Computed values

1. triclinic Mg4Pb4TeS3Se4 [P1]: r²SCAN volume 24.6 Å³ per atom
2. tetragonal LaFeIrSi2 [I-4m2], (100)-oriented surface, 12.2 Å slab: PBEsol density of states within about 0.2 eV of the Fermi level 0.666 states/eV per atom, spin polarisation near the Fermi level -11.52 %, largest spin moment on one atom 1.953 μB
3. cubic CaYAuGe [F-43m], (110)-oriented surface, 5.0 Å slab: r2SCAN+SOC surface energy 0.75 J/m²
4. Ta8NiPt3 [P422]: r²SCAN bulk modulus 245 GPa
5. tetragonal Sc2NbZn [P4/mmm]: HSE06 density of states within about 0.2 eV of the Fermi level 0.548 states/eV per atom, mean Fermi velocity 4.380 10⁵ m/s
6. tetragonal Ti2NbAl5 [I4/mmm]: BEEF-vdW density of states within about 0.2 eV of the Fermi level 0.627 states/eV per atom
7. Sc5IrIn4 [P4/mmm], (110) surface, 8.9 Å film: r²SCAN calculated band gap 0.00 eV
8. orthorhombic CdZn2Te3 [C222_1], Hg at the Zn position (Hg_Zn) (site 2 of 2), 1 of 8 replaced: LDA substitution energy 0.57 eV
9. tetragonal La4SnSe3 [I4/mmm], (100)-oriented surface, 12.3 Å slab: HSE06 (remark: doubtful: it includes the strain energy of another functional's geometry) surface energy 0.50 J/m²
10. rhombohedral Ni2Se3 [R-3]: MACE-MPA-0 (machine-learned potential) formation energy -0.28 eV per atom
11. orthorhombic Ag3AsSe4 [Pmn2_1], (100)-oriented surface, 11.9 Å slab: r²SCAN calculated smallest direct gap 0.745 eV
12. tetragonal CdIn2SnAs4 [I-42m]: PBEsol formation energy -0.14 eV per atom
13. orthorhombic Cd2Hg2ZnS5 [F222], Al at the Hg position (Al_Hg), 1 of 6 replaced: r²SCAN substitution energy -1.48 eV
14. tetragonal Mg4Cu5Zn [P4/mmm], (110)-oriented surface, 8.7 Å slab: vdW-DF2 calculated band gap 0.00 eV
15. orthorhombic B2NP [Pmc2_1]: HLE17 (remark: doubtful) electron effective mass 0.37 electron masses
16. monoclinic Pt7Ag5 [C2/m], neutral Pt vacancy (V_Pt) (next to 6 Ag and 6 Pt), supercell of 36 atoms, under silver-rich conditions: PET-MAD-S 1.6 (machine-learned potential) formation energy 1.64 eV
17. BaAg2Te2 [Pnma], (010) surface, 9.2 Å film: mBEEF calculated band gap 1.49 eV
18. orthorhombic Pb4S3Se [Pmmm], neutral Pb interstitial (Pb_i), 32-atom cell, chemical potentials of the pure elements: LDA (remark: doubtful: it includes the strain energy of another functional's geometry) formation energy 2.08 eV
19. monoclinic V2Se3 [C2/m], 2D sheet, 1-layer-thick film: r2SCAN+D3(BJ) cleavage energy 0.48 J/m²
20. rhombohedral Al5As2Sb3 [R3m], (11-20)-oriented surface, 6.3 Å slab: PBEsol electron affinity 5.04 eV
21. monoclinic Sr2PbS3 [C2/c]: SevenNet-l3i5 (machine-learned potential) shear modulus (Hill average) 26.92 GPa, Young's modulus (Hill average) 68.53 GPa, highest zone-centre vibration of the computed cell 231.0 cm⁻¹, Poisson's ratio (Hill average) 0.273, longitudinal speed of sound in a polycrystal 4.243 km/s, transverse speed of sound in a polycrystal 2.372 km/s
22. monoclinic Au3Sn2Bi [P2_1/m], (010)-oriented surface, 8.4 Å slab: WC density of states within about 0.2 eV of the Fermi level 0.420 states/eV per atom
23. monoclinic Pd5Ag2 [C2/c]: r²SCAN lattice constant a 12.43 Å, lattice constant b 4.870 Å, lattice constant c 7.216 Å, β of the conventional cell 92.38 °
24. orthorhombic sodium carbide (NaC) [Immm], (010)-oriented surface, 16.2 Å slab: HSE06 ionization energy 6.06 eV
25. orthorhombic Ti2NbSi6 [C222], (001)-oriented surface, 6.6 Å slab: BEEF-vdW (remark: doubtful: it includes the strain energy of another functional's geometry) surface energy 2.15 J/m²
26. hexagonal Nb2CN [P-6m2], neutral Nb vacancy (V_Nb) (next to 6 N), 32-atom cell, chemical potentials of the pure elements: PBEsol formation energy 3.43 eV
27. hexagonal RhNi3 [P6_3/mmc], (0001)-oriented surface, 4.1 Å slab: PBEsol+SOC work function 5.17 eV
28. tetragonal Sr2Pt3PdAl4 [P-4m2]: r²SCAN lattice constant a 4.425 Å, lattice constant c 10.09 Å
29. tetragonal Sn5As4P [I4/mmm], (001)-oriented surface, 14.2 Å slab: LDA calculated band gap 0.00 eV
30. Y3Cu4Zn2 [C2/m], (110) surface, 7.8 Å film: PBEsol surface energy 1.35 J/m²
31. orthorhombic BaSnS3 [Pnma]: HSE06 volume 24.7 Å³ per atom
32. orthorhombic sodium trithiophosphate (Na3POS3) [Cmc2_1]: PBE0-1/3 calculated widest gap near the Fermi level 5.438 eV, calculated gap between filled and empty levels 5.438 eV